We ran r2SCAN on GdCoGa<sub>5</sub> (P4/mmm) and found that its 4s-projected electron count per Ga site in the occupied bands is 1.1, its Ga 4s-band center vs. E<sub>F</sub> (occupied states) is -6.50 eV, its 4p-projected electron count per Ga site in the occupied bands is 2.0 and its Ga 4p-band center vs. E<sub>F</sub> (occupied states) is -3.58 eV.

When C<sub>8</sub>H<sub>12</sub>N<sub>2</sub>NiO<sub>4</sub>S (Pmc2<sub>1</sub>) is calculated with r2SCAN+rVV10, the 2p-projected electron count per N site in the occupied bands is 4.1, the barycentre of the filled part of the N 2p band referenced to the valence band edge E<sub>v</sub> is -5.49 eV, the 1s-projected electron count per H site in the occupied bands is 0.6, the barycentre of the filled part of the H 1s band referenced to the valence band edge E<sub>v</sub> is -5.77 eV, the 3d-projected electron count per Ni site in the occupied bands is 8.3 and the barycentre of the filled part of the Ni 3d band referenced to the valence band edge E<sub>v</sub> is -1.33 eV.

We ran r2SCAN on V<sub>5</sub>MnFe<sub>6</sub> (Cmmm) and found that its 3d-projected electron count per V site in the occupied bands is 3.9, its V 3d-band center vs. E<sub>F</sub> (occupied states) is -2.44 eV, its 3d-projected electron count per Mn site in the occupied bands is 5.8, its Mn 3d-band center vs. E<sub>F</sub> (occupied states) is -2.27 eV, its 3d-projected electron count per Fe site in the occupied bands is 6.7 and its Fe 3d-band center vs. E<sub>F</sub> (occupied states) is -2.87 eV.

We ran r2SCAN on Sr<sub>3</sub>ZnRu<sub>2</sub>O<sub>9</sub> (P-3m1) and found that its 3d-projected electron count per Zn site in the occupied bands is 9.9, its barycentre of the filled part of the Zn 3d band referenced to the valence band edge E<sub>v</sub> is -4.95 eV, its 4d-projected electron count per Ru site in the occupied bands is 5.6, its barycentre of the filled part of the Ru 4d band referenced to the valence band edge E<sub>v</sub> is -4.38 eV, its 2p-projected electron count per O site in the occupied bands is 5.1 and its barycentre of the filled part of the O 2p band referenced to the valence band edge E<sub>v</sub> is -2.97 eV.

When C<sub>16</sub>H<sub>16</sub>N<sub>4</sub>O (P-1) is calculated with r2SCAN+rVV10, the 2p-projected electron count per C site in the occupied bands is 2.8, the barycentre of the filled part of the C 2p band referenced to the valence band edge E<sub>v</sub> is -5.46 eV, the 1s-projected electron count per H site in the occupied bands is 0.6, the barycentre of the filled part of the H 1s band referenced to the valence band edge E<sub>v</sub> is -6.61 eV, the 2p-projected electron count per O site in the occupied bands is 4.5 and the barycentre of the filled part of the O 2p band referenced to the valence band edge E<sub>v</sub> is -4.88 eV.

We ran r2SCAN+rVV10 on C4H6N6O6 (P-1) and found that its 2p-projected electron count per N site in the occupied bands is 2.8 and its barycentre of the filled part of the N 2p band referenced to the valence band edge E<sub>v</sub> is -5.59 eV.

When bartelkeite (PbFeGe<sub>3</sub>O<sub>7</sub>(OH)<sub>2</sub>·H<sub>2</sub>O) is calculated with r2SCAN+U, the 6s-projected electron count per Pb site in the occupied bands is 1.9, the barycentre of the filled part of the Pb 6s band referenced to the valence band edge E<sub>v</sub> is -6.44 eV, the 6p-projected electron count per Pb site in the occupied bands is 0.8, the barycentre of the filled part of the Pb 6p band referenced to the valence band edge E<sub>v</sub> is -4.54 eV, the 3d-projected electron count per Fe site in the occupied bands is 6.2 and the barycentre of the filled part of the Fe 3d band referenced to the valence band edge E<sub>v</sub> is -3.03 eV.

We ran r2SCAN on Pd<sub>6</sub>SbTe<sub>2</sub> (I4mm) and found that its 4d-projected electron count per Pd site in the occupied bands is 9.3, its Pd 4d-band center vs. E<sub>F</sub> (occupied states) is -3.09 eV, its 5s-projected electron count per Sb site in the occupied bands is 1.6, its Sb 5s-band center vs. E<sub>F</sub> (occupied states) is -10.23 eV, its 5p-projected electron count per Sb site in the occupied bands is 3.2 and its Sb 5p-band center vs. E<sub>F</sub> (occupied states) is -4.80 eV.